compound  symmetry  system  functional  remark  mean initial-state O 1s binding energy shift of 2 atoms at 1.8 Å from the defect centre, relative to the pristine crystal [eV]  initial-state O 1s core-level binding energy shift relative to pristine bulk for an atom 1.9 Å from the defect center (3rd highest value among 3 inequivalent site types at that distance) [eV]  initial-state O 1s core-level shift (ΔBE) from pristine bulk for one atom in the shell 1.9 Å from the defect center, ranked 2nd of the shell's 3 site classes by decreasing value [eV]  oxygen 1s initial-state core-level shift (CLS) in binding energy with respect to the pristine crystal, for the one atom with the highest value among 3 inequivalent types 1.9 Å from the center of the defect [eV]  initial-state O 1s core-level binding energy shift relative to the pristine crystal for an atom 2.0 Å from the defect center [eV]  initial-state O 1s core-level binding energy shift relative to the pristine crystal for an atom 2.9 Å from the defect center [eV]
monoclinic hafnium oxide  P2₁/c, monoclinic  As atom occupying a Hf lattice site, charge state +1  DFT-r2SCAN  such values missed their lab check  0.91  0.74  0.83  0.92  0.54  -0.62